Computed values

[r2SCAN+SOC] tetragonal Li3BiS4 [I-42m, no. 121]: formation energy = -0.8 eV/atom
[r2SCAN meta-GGA] ZnTe (remark: doubtful): mean lattice thermal conductivity at 300 K = 19.87 W/(m K), mean lattice thermal conductivity at 300 K with a single isotope of each element = 20.81 W/(m K) [experiment: thermal conductivity 0.18 W/(cm K) (cubic, 300 K)]
[r2SCAN meta-GGA] Cu4Zn2Si2Se7S [Pm]: formation energy = -0.5 eV/atom
[GGA-PBEsol] tetragonal LaAg2Sn2 [I4/mmm, no. 139]: density of states within about 0.2 eV of the Fermi level = 0.270 states/eV per atom, elastic constant C11 = 110.2 GPa, elastic constant C12 = 54.09 GPa, elastic constant C13 = 64.82 GPa, elastic constant C33 = 120.5 GPa, elastic constant C44 = -10.92 GPa
[HSEsol] rhombohedral ZnAlAsS [R3m, no. 160], +3% equibiaxial strain in (10-10), other strain components zero: computed smallest direct gap = 1.764 eV
[HSE06 hybrid DFT] MnFe2 [Cmcm], -2.4% biaxial strain in the (100) plane: density of states within about 0.2 eV of the Fermi level = 0.710 states/eV per atom, energy relative to the unstrained cell = 24.89 meV/atom, mean in-plane stress, positive in tension = -16.77 GPa
[PET-MAD-S 1.6 (machine-learned potential)] Mg4ZnSe5 [R3m]: formation energy = -1.3 eV/atom
[DD-RSH-CAM] monoclinic AlBr2 [C2/m, no. 12]: computed band gap = 5.1 eV